Calculated properties

Formula & Symmetry & Case & Theory & Maximum power factor per unit relaxation time (PF/τ) at room temperature [×10¹⁰ W/(m K² s)] & Maximum power factor per unit relaxation time (PF/τ) at 600 K [×10¹⁰ W/(m K² s)] & Maximum power factor per unit relaxation time (PF/τ) at 900 K [×10¹⁰ W/(m K² s)] \\
\hline
AgAl(SO$_{4}$)$_{2}$ & C2/m, no. 12 & mobile electrons & HSE06 + SOC & 3.2 & 8.6 & 15 \\
CaCuSF & P4/nmm & holes & HSE06 + SOC & 21 & 37 & 49 \\